r2SCAN with the coupling to phonons gives cubic V6CoGa (space group Pm-3, cubic) (spin-orbit: if heavy) a Sommerfeld coefficient γ (r2SCAN, SOC-corrected where applicable) of 53.46 mJ/(mol K²). r2SCAN with the coupling to phonons gives monoclinic TiAl5 (space group P2/m, monoclinic) (spin-orbit: if heavy) a Sommerfeld coefficient γ (r2SCAN, SOC-corrected where applicable) of 8.23 mJ/(mol K²). r2SCAN with the coupling to phonons predicts that monoclinic Y3CS (space group C2, monoclinic) (spin-orbit: if heavy) has a Sommerfeld coefficient γ (r2SCAN, SOC-corrected where applicable) of 5.88 mJ/(mol K²). r2SCAN with the coupling to phonons predicts that trigonal Sc3C2O (space group P-3m1, trigonal) (spin-orbit: if heavy) has a Sommerfeld coefficient γ (r2SCAN, SOC-corrected where applicable) of 5.21 mJ/(mol K²). r2SCAN with the coupling to phonons predicts that tetragonal YMg4Nb3 (space group P4/mmm, tetragonal) (spin-orbit: if heavy) has a Sommerfeld coefficient γ (r2SCAN, SOC-corrected where applicable) of 22.23 mJ/(mol K²). r2SCAN with the coupling to phonons predicts that orthorhombic Nb19Ge5 (space group Pmmm, orthorhombic) (spin-orbit: if heavy) has a Sommerfeld coefficient γ (r2SCAN, SOC-corrected where applicable) of 169.13 mJ/(mol K²). r2SCAN with the coupling to phonons predicts that CrRu5B12 (space group P-6m2) (spin-orbit: if heavy) has a Sommerfeld coefficient γ (r2SCAN, SOC-corrected where applicable) of 13.08 mJ/(mol K²). r2SCAN with the coupling to phonons predicts that cubic Sc6Zr2HC6O (space group Fm-3m, cubic) (spin-orbit: if heavy) has a Sommerfeld coefficient γ (r2SCAN, SOC-corrected where applicable) of 6.68 mJ/(mol K²). r2SCAN with the coupling to phonons gives trigonal Sc3MgZr4VTc15 (space group P3m1, trigonal) (spin-orbit: if heavy) a Sommerfeld coefficient γ (r2SCAN, SOC-corrected where applicable) of 90.27 mJ/(mol K²). r2SCAN with the coupling to phonons predicts that Ba4O3 (space group R-3m) has a Sommerfeld coefficient γ (r2SCAN, SOC-corrected where applicable) of 9.44 mJ/(mol K²). r2SCAN with the coupling to phonons predicts that tetragonal Ni4Si (space group I4/m, tetragonal) has a Sommerfeld coefficient γ (r2SCAN, SOC-corrected where applicable) of 11.45 mJ/(mol K²). r2SCAN with the coupling to phonons predicts that hexagonal ScZrTc4 (space group P6_3mc, hexagonal) (spin-orbit: if heavy) has a Sommerfeld coefficient γ (r2SCAN, SOC-corrected where applicable) of 28.18 mJ/(mol K²).